Calculated properties

| Compound | Space group | System | Functional | Remark | Result |
|---|---|---|---|---|---|
| the reaction CHCCHCCO* → CHCCHC* + CO* on Rh(100) | - | - | harmonic transition-state theory on rev-vdW-DF2 | this method missed its lab check on barriers | log10 of the forward rate constant in s⁻¹ (200 °C) 8.1; log10 of the forward rate constant in s⁻¹ (300 °C) 9.0; log10 of the forward rate constant in s⁻¹ (400 °C) 9.6; log10 of the backward rate constant in s⁻¹ (300 °C, per site at unit coverages) 1.0; log10 of the reaction probability per collision from the gas (300 °C) 0.0 |
| surface-fluorinated monoclinic HfO2(-111) (F areal density 18.3 nm⁻²) | - | one impact of a neutral 50 eV Kr atom, θ = 0° from the surface normal, impact parameter b = 1.14 Å (F, height 1.0 Å) and 1.30 Å (Hf, depth 0.5 Å), T_slab = 0 K, depth = 0 at the topmost host atom, negative above | r2SCAN molecular dynamics | one trajectory, not a mean | kinetic energy of the slab (at 39.3 fs) 12.37 eV; kinetic energy of the slab (at 44.7 fs) 17.79 eV; kinetic energy of the slab (at 97.2 fs) 19.09 eV; kinetic energy of the slab (at 160.2 fs) 13.11 eV; kinetic energy of the slab (at 232.2 fs) 17.63 eV; kinetic energy of the slab (at 274.2 fs) 14.66 eV |
| adsorbate-free Ti (0001) facet | - | C atom (in C5HF4O2; bonded to 2 F and C; one of 2 alike) of reacted hexafluoroacetylacetone (enol) (split into C5HF4O2 (on Ti), 2 × F (on Ti) and H (on Ti)), adsorbed at a surface density of 0.84 × 10¹⁴ per cm² | r2SCAN ΔSCF on r2SCAN+rVV10 geometries | not checked against measurements; other products may be lower | core-level C 1s binding-energy shift (relative to C bonded to 3 F and C in gaseous Hhfac, a mean over 2 such atoms, after adding the adsorbate-free surface's work function) -5.98 eV; initial-state part of the C 1s shift (relative to C bonded to 3 F and C in gaseous Hhfac, a mean over 2 such atoms, after adding the adsorbate-free surface's work function) -2.33 eV; final-state (screening) part of the C 1s shift (relative to C bonded to 3 F and C in gaseous Hhfac, a mean over 2 such atoms, after adding the adsorbate-free surface's work function) -3.65 eV |
| a-InGaZnO4 (low density, 5.24 g/cc) | - | O atom (of a hydroxyl; neighbours In at 2.13 Å (which has 5 O), In at 2.19 Å (6 O); H at 0.987 Å; 0.99 Å from the defect) at interstitial H (charge +1; as a hydroxyl; nearest metals In at 2.6 Å, In at 2.6 Å, In at 2.9 Å, Ga at 3.1 Å and In at 3.1 Å), smeared by 1 eV, energy axis anchored to the peak position measured for ZnO | r2SCAN with half a core hole | not checked against measurements; a learned potential made the glass | peak cross-section of the O K-edge absorption (1st of 2 peaks) 0.76 Mb; peak cross-section of the O K-edge absorption (2nd of 2 peaks) 1.65 Mb |
| amorphous In-Ga oxide (In:Ga = 1:2) | - | Ga atom (bonded to 4 O; 3.58 Å from the defect) at interstitial H (charge -1; as H on metal; nearest metals Ga at 1.7 Å, Ga at 1.9 Å, In at 3.3 Å, Ga at 3.4 Å and Ga at 3.4 Å) | r2SCAN meta-GGA | such values missed their lab check; a learned potential made the glass; usually not the lowest form at this charge | quadrupole coupling C_Q of ⁷¹Ga 14.1 MHz; field-gradient asymmetry η 0.42 |
| a-In–Ga–Zn–O with cation ratio In:Ga:Zn = 2:1:3 | - | O atom (bonded to 4 Zn; 3.23 Å from the defect) at an O vacancy with one H 3.6 Å away (charge -1; as H on metal; the missing O was bonded to 1 In, 2 Ga and 1 Zn; the metals nearest to the vacant site are Ga at 1.3 Å, In at 1.7 Å, Zn at 2.7 Å, Ga at 3.1 Å and Zn at 3.3 Å) | LAK on r2SCAN geometries | such values missed their lab check; a learned potential made the glass; metals trap two of the electrons, and in HSE06 such forms are almost never as stable as charge +1 | quadrupole coupling C_Q of ¹⁷O 2.39 MHz |
| CoSi2(001)/Pca2_1-ZrO2(001)/CoSi2(001) junction in short circuit with Si termination of both electrodes | - | 8 cation layers, fluorite (C1) CoSi2 pseudomorphic to the film, single ferroelectric domain, abrupt junctions, P relative to centrosymmetric cubic fluorite | r2SCAN+rVV10 | this method missed its lab check; includes any change in the interface's bonding | change in the electron barrier on polarization switching (pointing away from the electrode minus toward it) -0.06 eV; effective screening length -0.005 Å |
| GaP | P6_3mc | WZ, [0001] tension, other σ_ij = 0 | RPBE | - | true tensile stress (at 13.8% tensile strain) 12.5 GPa; true tensile stress (at 15% tensile strain) 12.5 GPa; true tensile stress (at 16.2% tensile strain) 12.0 GPa; true tensile stress (at 17.5% tensile strain) 11.4 GPa |
| (2×2)-O_fcc/Pt(111) at θ_O = 0.25 | - | C atom (in C9H9O3Ru; bonded to 3 H and C) of the adsorbed product of the step Ru(dmbd)(CO)3 → C9H9O3Ru* + H* (Ru(dmbd)(CO)3 dissociates at a C-H bond of one of the diene's methyls; dmbd = 2,3-dimethylbutadiene), adsorbed at a surface density of 0.94 × 10¹⁴ per cm² | PBEsol ΔSCF on r2SCAN+rVV10 geometries | its lab check passed, but had no case like this; the program warned about the relaxation's electronic state; the product may have lower forms | core-level C 1s binding energy (from the Fermi level, calibrated to one measured line) 284.20 eV |
| SiC | P63mc | interstitial N at the C core of the basal 90° Shockley partial, 4H polytype, Burgers vector 1/3⟨1-100⟩, line along ⟨11-20⟩, glide plane (0001), core structure: glide set, with the double-period reconstruction, one defect per 12.3 Å of line | HSE06 on r2SCAN geometries | the same calculation in r2SCAN missed its lab check in Si | binding energy to the dislocation (positive if they attract, Fermi level 0.49 eV above the valence band) 4.27 eV; binding energy to the dislocation (positive if they attract, Fermi level 2.91 eV above the valence band) 3.77 eV |
| BPSG oxide with atomic ratios B/Si = 3/14 and P/Si = 2/14 (simulation cell Si28B6P4O75) | - | reaction Si-O + CH3OH → Si-OCH3 + H-O of one molecule with one Si-O bond, for one reaction site picked to give a low-energy transition state, where O joining 1 P and 1 Si at 123° is displaced from Si bonded to 4 O, breaking a 1.66 Å bond | PBE0-D3(BJ) on r2SCAN+rVV10 geometries | the same calculation in r2SCAN+rVV10 missed its lab check on reaction energies; the glass is a bond-switching model; other bonds change too; includes a lasting rearrangement of the glass | reaction energy (from the free gas and the empty glass, negative if favourable) -0.58 eV |
| a free-standing (112) film of 8 cation layers cut from tetragonal (P42/nmc) ZrO2 | - | indexed on a 3.6 × 3.6 × 5.2 Å cell, with 1 H2O taken up on each face per 37 Å² cell | r2SCAN+rVV10 | not checked against measurements; the bare film is only metastable; it may have no barrier to the lower form; sensitive to the arrangement of H; only metastable | change in ionisation energy from the bare film (from the bulk band edge, mean of both faces) 0.58 eV |
| Si-I | - | pair made of a substitutional Au impurity and the Si self-interstitial, net magnetization 1 μB (q = 0), 0 μB (q = -1), metastable geometry for q = -1 | HISS | it has rearranged away from the named sites; one charge is never the lowest (negative U); this method missed its lab check | transition level above valence band (0/-1) 1.42 eV; transition level below conduction band (0/-1) 0.01 eV |
| GaAlSb2 | P-4m2 | interstitial Cu atom, chemically ordered alloy, elemental reservoirs (Δμ_i = 0 for all species) | HSE06 hybrid DFT | a lower state may be missing; not checked against measurements | formation energy with Fermi level in mid gap 1.13 eV; most stable charge with Fermi level in mid gap 1 e; formation energy with Fermi level at valence band top (charge +1) 0.58 eV |
| gas-phase protolysis Sc(Me-amd)3 + H2O2 → Sc(Me-amd)2(OOH) + HMe-amd | - | HMe-amd: N,N'-dimethylacetamidine, Me-amd: N,N'-dimethylacetamidinate | ωB97M-V//ωB97X-D3(BJ) | this method missed its lab check on transition metals' reaction enthalpies | reaction enthalpy at 298 K -14.2 kJ/mol; Gibbs energy of reaction at 100 °C and 1 bar -26.8 kJ/mol; Gibbs energy of reaction at 200 °C and 1 bar -31.0 kJ/mol; Gibbs energy of reaction at 300 °C and 1 bar -35.3 kJ/mol; Gibbs energy of reaction at 400 °C and 1 bar -39.8 kJ/mol |
| luzonite-type Ga3AlAs4 | - | interstitial Li atom, ordered alloy, under the most favorable growth conditions for the defect, Δμ_Li = -0.87 eV relative to the elemental phase | r2SCAN with HSE06 band edges + a hydrogenic model with r2SCAN's band mass | a lower state may be missing; not checked against measurements | formation energy with Fermi level at valence band top (charge 0) 1.30 eV |
| Ni(111) (clean surface) | - | ordered monolayer of C6H6O (R-OH → RO* + ½ H2, R = phenyl), 2-molecule cell, 4.81 molecules/nm² | optB88-vdW on rev-vdW-DF2 geometries | not checked against measurements; uncertain by about 0.2 μB | change in the ferromagnetic slab's spin moment on coating 0.3 μB per molecule |
| interstitial C at the coincidence interface of Si-terminated CoSi2(111) with N-terminated wurtzite AlN(000-1) | - | one solute atom per 1.10 nm², matched at 9:13 surface cells, rotated by 13.9°, AlN strained by 0.7% and 0.7% | r2SCAN meta-GGA | this method missed its lab check; an idealized interface, with no sites tried inside the AlN; it's nearly two separate defects in one place; on the faces it's nearly two separate defects; the conductor would break within itself first | Rice-Wang change in the work of separation per solute atom (negative if embrittling) (solute on the CoSi2 fracture surface) 0.68 eV; change in the work of separation per area (solute on the CoSi2 fracture surface) 0.10 J/m² |
| amorphous In-Ga-Zn oxide (In:Ga:Zn = 1:2:1) | - | H atom (neighbours Zn at 1.76 Å (which has 3 O), In at 1.99 Å (5 O); nearest O at 2.75 and 2.79 Å) at an O vacancy holding two H (charge +2; as one H on metal and a hydroxyl; the missing O was bonded to 2 In, 1 Ga and 1 Zn; nearest metals Zn at 2.0 Å, In at 2.2 Å, In at 2.3 Å, Ga at 2.5 Å and In at 3.4 Å) | r2SCAN meta-GGA | such values missed their lab check, which had only other elements; a learned potential made the glass; the sign means little, as η is near 1 | quadrupole coupling C_Q of ²H 0.034 MHz; field-gradient asymmetry η 0.97 |
| amorphous indium zinc oxide with an atomic In:Zn ratio of 1:1 | - | In atom (bonded to 5 O and 1 H; to 6 O without the defect; 1.97 Å from the defect) at an O vacancy holding one H (charge +1; as H on metal; the missing O was bonded to 3 In and 1 Zn; nearest metals Zn at 1.8 Å, In at 2.2 Å, In at 2.3 Å, In at 2.8 Å and In at 2.9 Å) | HSE06 on r2SCAN geometries | such values missed their lab check, which had only other elements; a learned potential made the glass | quadrupole coupling C_Q of ¹¹⁵In 265 MHz |
| a-Al2O3 (7.2 OH/nm²) | - | surface O atom (bonded to H and 2 Al; donating an H bond to O; 2.5 Å below the adsorbate-free surface's top heavy atom) beside the adsorbed product of the step O-H* + TiCl4 → O-TiCl3* + HCl, adsorbed at a surface density of 0.90 × 10¹⁴ per cm² | r2SCAN on r2SCAN+rVV10 geometries | one small patch, and a learned potential made the glass; the surface is metastable, as it has a lower form; the product may have lower forms | Bader charge of O (ground state) -1.57 e; Bader charge of O (with the core hole, counting its charge) -0.92 e |
| a-In–Ga–Zn–O with cation ratio In:Ga:Zn = 1:3:2 | - | O atom (bonded to 2 Ga and 1 Zn; 2.84 Å from the defect) at an O vacancy with one H 3.8 Å away (charge -1; as H on metal; the missing O was bonded to 3 Ga; the metals nearest to the vacant site are Ga at 1.4 Å, In at 2.1 Å, Zn at 2.4 Å, Ga at 3.3 Å and Ga at 3.4 Å) | LAK on r2SCAN geometries | such values missed their lab check; a learned potential made the glass; metals trap two of the electrons, and in HSE06 such forms are almost never as stable as charge +1 | quadrupole coupling C_Q of ¹⁷O 4.91 MHz |
| α-cristobalite SiO2(101) with 4.9 single silanols per nm² | - | reaction O-WCl4* + N2H4 → O-WCl3(NHNH2)* + HCl (co-reactant's ligand exchange; following O-H* + WCl5 → O-WCl4* + HCl; the grafted W is bonded to one O and one OH of the surface), 1.63 nm² cell | HSE06-D3(BJ)//r2SCAN+rVV10 with a ωB97M-V cluster correction | not checked against measurements; other bonds change too | reaction energy (from the separated reactants to the separated products) 0.00 eV; reaction energy (from the separated reactants to the adsorbed products, before desorption) -0.66 eV; desorption energy of the gaseous product 0.66 eV |
| gas-phase protolysis Hf(N(CH3)2)3Cp + N2H4 → Hf(N(CH3)2)2(NH2NH)Cp + HN(CH3)2 | - | - | ωB97M-V//ωB97X-D3(BJ) | this method missed its lab check on transition metals' reaction enthalpies | reaction enthalpy at 298 K -25.3 kJ/mol; Gibbs energy of reaction at 100 °C and 1 bar -24.7 kJ/mol; Gibbs energy of reaction at 200 °C and 1 bar -25.3 kJ/mol; Gibbs energy of reaction at 300 °C and 1 bar -26.0 kJ/mol; Gibbs energy of reaction at 400 °C and 1 bar -26.8 kJ/mol |